pyrrole adsorbed on α-cristobalite SiO2(101) with 4.9 single silanols per nm², molecularly adsorbed at 0.61 per nm²; r2SCAN+rVV10; deformation energy of the surface 0.15 eV; deformation energy of the adsorbate 0.01 eV; interaction energy of the deformed adsorbate and surface -0.92 eV; nonlocal dispersion term of the adsorption energy -0.20 eV